Computed values

Crystal; Symmetry; Functional; Remark; Result
CsPb2IF4; P4/mmm; DFT (r2SCAN); -; mean atomic volume 24.0 Å^3/atom
Tl5PSe4Br2; Amm2; r2SCAN+rVV10; -; "Br 4p orbital occupancy per atom 5.4; occupied Br 4p band centre relative to the VBM -2.37 eV"
Mo2Ta5Ti5; C2/m; DFT (r2SCAN); -; "real permittivity ε′ at 633 nm -4.1; imaginary part of the dielectric constant at a wavelength of 633 nm 15"
MnSiTe3; R-3; r2SCAN+rVV10; -; "Te-site V_zz 31.9 ×10²¹ V/m²; Te-site field-gradient asymmetry parameter 0.31"
Cu4Mg4Y3; Immm; DFT (r2SCAN); -; "bare Drude plasma energy 4.14 eV; minimum Drude plasma frequency over polarization directions 3.67 eV; lowest bulk plasmon energy 12.05 eV; −ε′/ε″ (633 nm) 0.60; solar-weighted absorptance of an optically thick sample 31 %; daylight transmission at 10 nm thickness 31 %"
AuTi3C; Pm-3m; DFT (r2SCAN); -; "position of the reflectivity dip 450 nm; reflectance at the dip minimum 43 %"
Pd2YbSiP; I4mm; DFT (r2SCAN); -; "small-sphere absorption in water over the 400–700 nm range 20 μm²/μm³; small-sphere absorption in water over the 700–1350 nm range 7.8 μm²/μm³"
Ba3CaPt8; R3m; DFT (r2SCAN); -; "interband contribution to ε_2 at 0.5 eV 45; interband contribution to ε_2 at 0.75 eV 22; interband contribution to ε_2 at 1 eV 19; interband contribution to ε_2 at 1.25 eV 19; interband contribution to ε_2 at 1.5 eV 24; interband contribution to ε_2 at 2 eV 29"
LaMgPt2Al2; P-3m1; DFT (r2SCAN); metallic, and in good metals electrons carry most of the heat; "carrier thermal conductivity at 300 K according to the Wiedemann–Franz law 25 W/mK; bulk-to-shear modulus ratio 3.28; speed of longitudinal sound waves 4.14 km/s; shear-wave speed c_s 1.93 km/s; average speed of sound 2.17 km/s; Debye temperature θ_D 239 K; κ_L,min 0.61 W/mK"
Bi2SnBa2; Cmc21; r2SCAN+rVV10; -; "Sn-site V_zz -13.5 ×10²¹ V/m²; Sn-site field-gradient asymmetry parameter 0.04"
La2Zn15Ga2; R-3m; DFT (r2SCAN); -; "PDOS(E_F) of lanthanum 5d orbitals per eV per atom of La 0.51; PDOS(E_F) of lanthanum 4f orbitals per eV per atom of La 0.11; PDOS(E_F) of zinc 3d orbitals per eV per atom of Zn 0.005; PDOS(E_F) of gallium 4s orbitals per eV per atom of Ga 0.038; PDOS(E_F) of gallium 4p orbitals per eV per atom of Ga 0.18"
Zr8CN2; C2/m; DFT (r2SCAN); -; "interband contribution to ε_2 at 0.5 eV 72; interband contribution to ε_2 at 0.75 eV 46; interband contribution to ε_2 at 1 eV 33; interband contribution to ε_2 at 1.25 eV 24; interband contribution to ε_2 at 1.5 eV 21; interband contribution to ε_2 at 2 eV 18"
PtRh; C2/m; DFT (r2SCAN); -; enthalpy of formation -0.02 eV per atom
Na2IrF6; P42/mnm; DFT (r2SCAN); -; net magnetic moment μ 0.11 μ_B/atom
Al7AuCa2; P4mm; DFT (r2SCAN); -; "intraband plasma frequency 4.20 eV; root-mean-square Fermi velocity 8.03 ×10⁵ m/s; bulk resistivity × electron mean free path 23.8 ×10⁻¹⁶ Ω m²; ω_p,min 1.57 eV; largest intraband plasma frequency 5.03 eV; resistivity–mean free path product along the best axis 16.9 ×10⁻¹⁶ Ω m²"
ordered RuAs1.5P0.5; Pm; DFT (r2SCAN); -; "density-of-states mass of conduction electrons 1.4 m₀; conduction-band effective DOS at 300 K 4.3e+19 per cm³; spacing of the two lowest CBs 0.29 eV; hole effective mass 0.32 m₀; valence-band density-of-states effective mass 0.53 m₀; N_V (300 K) 9.8e+18 per cm³"